{"formula": "aqueous conversion of [Sb(OH)(H2O)4]²⁺ (distorted square pyramidal, singlet) to [Sb(OH)(H2O)5]²⁺ (pentagonal pyramidal, singlet)", "case": "balanced by liquid water", "xc": "PBE0-D3(BJ)/SMD//B3LYP-D4 with no outer waters", "remark": "not checked against measurements", "standard Gibbs energy change at 25 °C [kJ/mol]": 0.1}
{"formula": "the gas-phase reaction Zn(acac)2 + HF → ZnF(acac) + Hacac", "case": "acac: acetylacetonato", "xc": "transition-state theory on PBE0-D3(BJ)", "remark": "not checked against measurements; the saddle lies below the separated products; the barrier from the reactants' complex may be much higher", "log10 of the rate per molecule in s⁻¹ under 100 Pa of the co-reactant (200 °C)": 2.7, "log10 of the rate per molecule in s⁻¹ under 100 Pa of the co-reactant (300 °C)": 2.8, "log10 of the rate per molecule in s⁻¹ under 100 Pa of the co-reactant (400 °C)": 2.8}
{"formula": "gas-phase dissociative ionization e⁻ + Cu(acac)(NCMe) → Cu(acac) + MeCN⁺ + 2 e⁻", "case": "NCMe: acetonitrile, acac: acetylacetonato", "xc": "PBE0-D3(BJ)//ωB97X-D3(BJ)", "remark": "not checked against measurements", "thermochemical threshold energy at 0 K [eV]": 13.02}
{"formula": "pristine Ir(111)", "case": "surface Ir atom (bonded to H and 9 Ir; level with the adsorbate-free surface's top heavy atom; one of 2 alike) beside reacted SiHMe3 (split into C3H9Si (on Ir) and H (on Ir)), coverage 0.98 per nm²", "xc": "r2SCAN ΔSCF on r2SCAN+rVV10 geometries", "remark": "its lab check passed, but had no case like this; other products may be lower", "core-level Ir 4f7/2 binding energy (from the Fermi level, calibrated to one measured line) [eV]": 60.31, "core-level Ir 4f7/2 binding-energy shift (relative to the substrate's own line) [eV]": -0.50, "initial-state part of the Ir 4f7/2 shift (relative to the substrate's own line) [eV]": -0.50, "final-state (screening) part of the Ir 4f7/2 shift (relative to the substrate's own line) [eV]": 0.00}
{"formula": "gas-phase reaction Ni(dmap)2 + HF → NiF(dmap) + Hdmap", "case": "dmap: 1-dimethylamino-2-propoxo", "xc": "ωB97M-V//PBE0-D3(BJ)", "remark": "not checked against measurements; the saddle lies below the separated products; unsure, as CCSD(T) disagrees; a ground state's spin is unsure; spin-contaminated; the reactants first form a complex; the products need a change of spin; the barrier from the reactants' complex may be much higher", "activation enthalpy at 298 K (one step, from separated reactants) [kJ/mol]": -33.6, "Gibbs energy of activation at 298 K and 1 bar (one step, from separated reactants) [kJ/mol]": 9, "Gibbs energy of activation at 500 K and 1 bar (one step, from separated reactants) [kJ/mol]": 38, "Gibbs energy of activation at 700 K and 1 bar (one step, from separated reactants) [kJ/mol]": 68}
{"formula": "Ni2B", "sg": "I4/mcm", "case": "r2SCAN structure", "xc": "PBEsol + Boltzmann transport with a constant mean free path", "remark": "the same calculation in r2SCAN missed its lab check", "ordinary weak-field Hall coefficient at 295 K (negative if electron-like) (field along a) [×10⁻¹⁰ m³/C]": 1.18, "ordinary weak-field Hall coefficient at 295 K (negative if electron-like) (field along c) [×10⁻¹⁰ m³/C]": -1.11, "ordinary weak-field Hall coefficient at 295 K (negative if electron-like) (averaged over directions) [×10⁻¹⁰ m³/C]": 0.419}
{"formula": "gas-phase dissociative ionization e⁻ + SiEtF2 → SiEtF⁺ + F + 2 e⁻", "xc": "B2GP-PLYP-D3(BJ)//ωB97X-D3(BJ)", "remark": "not checked against measurements", "thermochemical threshold energy at 0 K [eV]": 13.66}
{"formula": "bare Mo(110) versus α-cristobalite SiO2(101) with 4.9 NH2 per nm²", "case": "initial uptake of MoCl5 after the inhibitor (dimethylamino)trimethylsilane (100 Pa; a layer with a one-molecule gap in each cell wherever it stays), precursor at 10 Pa", "xc": "transition-state theory on r2SCAN+rVV10 (no better than guessing on published processes)", "remark": "this method missed its lab check on sticking probabilities; first steps on ideal surfaces, not a film's selectivity; the slab has a lower form; this approach missed its lab check on selectivity; uptake on Mo(110) may be too high", "log10 of the uptake rate on Mo(110) over that on aminated cristobalite (250 °C)": 0.0, "log10 of the uptake rate on Mo(110) over that on aminated cristobalite (400 °C)": 0.0, "log10 of the uptake rate on Mo(110) over that on aminated cristobalite (550 °C)": 0.1}
{"formula": "cubic Sc2O3", "sg": "Ia-3", "case": "F interstitial, with the pure elements as reservoirs", "xc": "HSE06", "remark": "a lower state may be missing; the guest may have taken a host atom's site; not checked against measurements", "formation energy with Fermi level at valence band top (charge +3) [eV]": -3.58, "formation energy with Fermi level at valence band top (charge +2) [eV]": -3.21, "formation energy with Fermi level at valence band top (charge +1) [eV]": -2.51}
{"formula": "zinc-blende Si0.5Ge0.5", "case": "Si monovacancy, an ordered alloy, in its lowest form at each charge", "xc": "HSE06", "remark": "not checked against measurements", "change in formation energy at a hydrostatic volume change of -1.5% (charge +1, Fermi level at the valence band top) [meV]": -69, "change in formation energy at a hydrostatic volume change of +1.5% (charge +1, Fermi level at the valence band top) [meV]": 42, "change in formation energy at +2% biaxial strain in the (001) plane in the most favourable orientation (charge +1, Fermi level at the valence band top) [meV]": 135, "change in formation energy at +1% strain under uniaxial stress along [110] in the most favourable orientation (charge +1, Fermi level at the valence band top) [meV]": 12}
{"formula": "the aqueous half-reaction [MoOF(OH)2(H2O)2] + H⁺ + e⁻ ⇌ [MoF(OH)3(H2O)2]", "xc": "ωB97M-V/SMD//B3LYP-D4 with no outer waters", "remark": "this method missed its lab check; the method's mean absolute error on like measurements is 0.49 V", "standard reduction potential vs SHE [V]": -0.25}
{"formula": "C2H6 adsorbed on fluorinated wurtzite ZnO(10-10), with 11.9 F per nm²", "case": "coverage 0.75 per nm², intact", "xc": "ωB97M-V//r2SCAN+rVV10", "remark": "not checked against measurements; the surface is metastable, as it has a lower form", "adsorption energy (negative if bound) [eV]": -0.28}
{"formula": "gas-phase dissociative electron attachment e⁻ + TaMeCl → TaMe + Cl⁻", "xc": "ωB97M-V//ωB97X-D3(BJ)", "remark": "not checked against measurements; a ground state's spin is unsure", "thermochemical threshold energy at 0 K [eV]": 1.10}
{"formula": "a-HfO2 slab with 6.7 surface OH per nm²", "case": "reaction O-H* + Ru(PhEt)(Et-chd) → O-Ru(PhEt)(Et-chd·H)* (Ru(PhEt)(Et-chd) = (1-ethyl-1,4-cyclohexadiene)(ethylbenzene)ruthenium), 1.19 nm² cell", "xc": "r2SCAN+rVV10", "remark": "not checked against measurements; a structure isn't fully relaxed; one patch of a glass that a learned potential made", "reaction energy (from the separated reactants to the adsorbed products) [eV]": -1.00}
{"formula": "cubic Ta", "sg": "Im-3m", "case": "unsupported (110) film with a thickness of 1.4 nm, made, 6 atomic layers, 300 K, current along [001]", "xc": "PBEsol + non-self-consistent spin-orbit coupling on rescaled r2SCAN geometries", "remark": "not checked against measurements", "ballistic conductance per width [G₀/nm]": 30.0, "ballistic conductance per cross-sectional area [×10¹⁵ S/m²]": 1.67, "ratio to the bulk's ballistic conductance per area": 0.896, "ratio to the bulk's conductivity (at the same constant relaxation time)": 0.796}
{"formula": "hydrogen transfer from adsorbed CH3NH to the N-terminated ε-TaN(10-11) surface to form adsorbed CH2NH", "xc": "RPBE//rev-vdW-DF2", "activation barrier from the adsorbed reactant [eV]": 1.13}
{"formula": "InGaZnO4 quenched into the amorphous state at 3 K ps⁻¹", "case": "In atom (neighbours O at 2.07, 2.19, 2.22, 2.29 and 2.38 Å; nearest metal Ga at 2.84 Å; 1.95 Å from the defect) with the most spin in its sphere at an O vacancy (charge +1; the missing O was bonded to 1 In, 1 Ga and 1 Zn; nearest metals Ga at 1.6 Å, Zn at 1.8 Å, In at 2.0 Å, Zn at 3.4 Å and In at 3.4 Å)", "xc": "LAK on r2SCAN geometries", "remark": "a learned potential made the glass; this form is never the stable one in HSE06", "net s spin on the atom (in its PAW sphere) [electrons]": 0.082, "net p spin on the atom (in its PAW sphere) [electrons]": 0.058, "net d spin on the atom (in its PAW sphere) [electrons]": 0.007}
{"formula": "*CH2NC(CH2)N → *CH2CN + *CH2N on the Si-terminated (111) facet of NiSi2", "xc": "r2SCAN+rVV10//rev-vdW-DF2", "remark": "the same calculation in rev-vdW-DF2 missed its lab check", "activation barrier from the adsorbed reactant [eV]": 0.77}
{"formula": "α-cristobalite SiO2(101) with 4.9 single silanols per nm²", "case": "band of the torsion of OH bonded to Si (2 modes per cell) at the reacting site after the step O-SiH2I* + H2O → O-SiH2(OH)* + HI (earlier: SiH2I2 binds at O-H and loses I as HI), 1.6 nm² cell", "xc": "r2SCAN+rVV10", "remark": "not checked against measurements; the product may have lower forms; less sure, as it couples to atoms that were held", "infrared intensity (per cell, field normal to the surface) [km/mol]": 47}
{"formula": "hydroxylated monoclinic ZrO2(-111), with 4.5 bridging OH per nm²", "case": "reaction BuSH → SBu* + H* (by S-H scission; BuSH = butanethiol), 1.33 nm² cell", "xc": "r2SCAN+rVV10", "Bader charge of the reacting Zr atom at the transition state [e]": 2.65, "Bader charge of the reacting O atom at the transition state [e]": -1.23, "Bader charge of the reacting S atom at the transition state [e]": -0.47, "Bader charge of the reacting H atom at the transition state [e]": 0.40}
{"formula": "c-Si", "case": "Mn interstitial, in its lowest form at each charge", "xc": "HSE06", "lowest principal value of the elastic dipole (positive if it expands the crystal) (charge +1, Fermi level at the valence band top) [eV]": 3.8, "middle principal value of the elastic dipole (positive if it expands the crystal) (charge +1, Fermi level at the valence band top) [eV]": 4.7, "highest principal value of the elastic dipole (positive if it expands the crystal) (charge +1, Fermi level at the valence band top) [eV]": 4.7}
{"formula": "amorphous InGaZnO_x (In/Ga/Zn molar ratio 4/2/3)", "case": "O atom (bonded to 3 In and 1 Ga; 2.93 Å from the defect) at an O vacancy holding one H (charge +1; as H on metal; the missing O was bonded to 2 In and 1 Ga; nearest metals Ga at 1.6 Å, In at 2.1 Å, In at 2.9 Å, In at 3.1 Å and Ga at 3.2 Å)", "xc": "r2SCAN", "remark": "not checked against measurements; a learned potential made the glass; without the cell's charged background, about 0.2 eV higher per unit of positive charge; with the core hole its sign may differ", "initial-state O 1s binding-energy shift (relative to its element's mean in the defect-free film) [eV]": 0.37, "initial-state O 1s binding-energy shift (relative to the same atom without the defect) [eV]": -0.05}
{"formula": "one Cr atom on free-standing monolayer 1H-WS2 with two neighbouring S vacancies in the upper face", "case": "at the transition state for passing through", "xc": "r2SCAN+rVV10", "deformation energy of the sheet [eV]": 5.53}
{"formula": "α-Al2O3", "sg": "R-3c", "case": "P dopant on an Al site, charge +2, atom: O with 1 P at 1.69 Å and 3 Al at 1.96 to 2.24 Å, 1.7 Å from the defect", "xc": "r2SCAN", "Bader charge of O (ground state) [e]": -1.60, "change in the Bader charge of O (from the perfect crystal) [e]": 0.07}